r2SCAN+rVV10 with HSE06 band edges gives P63/mmc Ru2B3(10-10) on I-42d ZnGeAs2(101) (remark: this method failed a lab check: a barrier's change between two metals on one substrate) an electron barrier height of 0.441 eV and a hole barrier height of 0.580 eV.
r2SCAN+rVV10 gives a film of P63/mmc CuS(0001) on R-3m Bi2Se3(0001) (remark: this method failed a lab check: work of separation) an ideal work of separation (W_sep) of 0.484 J/m^2.
r2SCAN with HSE06 band edges predicts that Au3Ti on amorphous HfO2 (remark: a learned potential made the glass; doubtful) has a hole barrier height of 3.89 eV.
r2SCAN+rVV10 predicts that Fm-3m YH2(110) on R-3m NaYS2(10-14) has a shortest interatomic distance across the interface of 2.33 Å and an interfacial dipole energy of -1.06 eV.
r2SCAN+rVV10 gives a film of P63/mmc Ti3AlC2(0001) on F-43m InSb(110), lattice match 3 (remark: this method failed a lab check: work of separation) an ideal work of separation (W_sep) of 2.49 J/m^2.
r2SCAN+rVV10 gives a film of I41/amd Sn(101) on I-42d ZnSnAs2(101) a shortest interatomic distance across the interface of 2.69 Å and an interfacial dipole energy of -0.711 eV.
r2SCAN+rVV10 gives a film of C2/m TaTe2(20-1) on P42/mnm TiO2(101) a shortest interatomic distance across the interface of 3.16 Å and an interfacial dipole energy of -0.189 eV.
a dielectric-dependent hybrid with spin–orbit coupling predicts that the interface of β-Al1.25In0.5Ga0.25O3 with β-Al0.5Ga1.5O3 grown on β-Ga2O3(010) has a band offset CBM(β-Al0.5Ga1.5O3) − CBM(β-Al1.25In0.5Ga0.25O3) of 0.0629 eV, a computed band gap of β-Al1.25In0.5Ga0.25O3 of 5.59 eV and a computed band gap of β-Al0.5Ga1.5O3 of 5.44 eV.
r2SCAN+rVV10 gives a film of P6/mmm YCu5(10-10) on F-43m ZnS(110) (remark: this method failed a lab check: work of separation) an ideal work of separation (W_sep) of 1.69 J/m^2.
r2SCAN+rVV10 with HSE06 band edges predicts that a film of Cmcm ZrSi(001) on I-43d Sc4C3(110), lattice match 2 (remark: this method failed a lab check: a barrier's change between two metals on one substrate) has an electron barrier height of 0.440 eV and a hole barrier height of 0.529 eV.
r2SCAN+rVV10 with HSE06 band edges gives Cmcm Sr2Ta2O7(010) on Pnma Sb2Se3(100) a band offset VBM(Sr2Ta2O7) − VBM(Sb2Se3) of -1.93 eV and a band offset CBM(Sr2Ta2O7) − CBM(Sb2Se3) of 1.09 eV.
r2SCAN+rVV10 predicts that a film of Fm-3m SrO(100) on Fm-3m MgS(100) has an ideal work of separation (W_sep) of 1.11 J/m^2, a shortest interatomic distance across the interface of 2.40 Å and an interfacial dipole energy of -3.13 eV.
r2SCAN+rVV10 gives MgNi4Ga3 (space group R-3m) a Wad on sapphire(0001) (r²SCAN+rVV10) of 1.49 J/m^2, a r2SCAN+rVV10 interface energy with α-Al₂O₃(0001) of 2.20 J/m^2 and a wetting ratio on sapphire(0001) (r2SCAN+rVV10) of 0.48.
r2SCAN+rVV10 gives Fm-3m GeTe(111) on P-3m1 La2O2Se(0001) an ideal work of separation (W_sep) of 0.534 J/m^2, a shortest interatomic distance across the interface of 3.02 Å and an interfacial dipole energy of 0.373 eV.
r²SCAN gives MoSi (space group P213) a net spin moment of 0.00 Bohr magnetons per atom.
r2SCAN+rVV10 with HSE06 band edges gives I-42d AgAlTe2(101) on Fd-3m Si(110) a band offset VBM(AgAlTe2) − VBM(Si) of 0.146 eV and a band offset CBM(AgAlTe2) − CBM(Si) of 0.992 eV.
r2SCAN+rVV10 with HSE06 band edges gives a film of Fm-3m Ag(100) on Pnma ThS2(100) (remark: this method failed a lab check: a barrier's change between two metals on one substrate) an electron barrier height of -0.220 eV and a hole barrier height of 1.87 eV.
r2SCAN+rVV10 with HSE06 band edges predicts that Pnma LaAsTe(100) on R-3m RbErS2(0001), lattice match 2 (remark: 4f levels left out) has a band offset VBM(LaAsTe) − VBM(RbErS2) of 2.48 eV and a band offset CBM(LaAsTe) − CBM(RbErS2) of -0.227 eV.
r2SCAN+rVV10 with HSE06 band edges predicts that monolayer phosphorene on Rh(110) (remark: the sheet didn't stay whole; this method failed a lab check: a barrier's change between two contacts, against spectra) has an electron barrier height of 0.645 eV and a hole barrier height of 0.872 eV.
r2SCAN+rVV10 predicts that the W(110)/HfC(001) interface has a separation work of 3.62 J/m^2, a work of adhesion Wad (at most 2γ_metal) of 3.62 J/m^2, a Young contact angle θY of 94.3 deg and an equilibrium interfacial distance d0 of 1.62 Å.
HSE06 with spin–orbit coupling predicts that the interface of GaAs with In0.375Al0.625P grown on In0.375Al0.625P(110) has a band offset CBM(In0.375Al0.625P) − CBM(GaAs) of 0.00656 eV, a band offset VBM(GaAs) − VBM(In0.375Al0.625P) of 0.848 eV, a computed band gap of GaAs of 1.35 eV and a computed band gap of In0.375Al0.625P of 2.20 eV.
r2SCAN+rVV10 gives a film of I-42d CuGaSe2(110) on Fd-3m Si(100), lattice match 3 an ideal work of separation (W_sep) of 1.20 J/m^2, a shortest interatomic distance across the interface of 2.30 Å and an interfacial dipole energy of 0.0974 eV.
r2SCAN+rVV10 gives a film of I4/mcm V5Si3(101) on I4/mcm Mo5Si3(101) an ideal work of separation (W_sep) of 5.81 J/m^2, a shortest interatomic distance across the interface of 2.38 Å and a contact potential of -0.120 eV.
r2SCAN+rVV10 gives Au(001) on HfO2(001) (baddeleyite structure) (remark: this method failed a lab check: a work of adhesion's change between two substrates) a separation work of 0.820 J/m^2, a work of adhesion Wad (at most 2γ_metal) of 0.816 J/m^2 and a Young contact angle θY of 114 deg.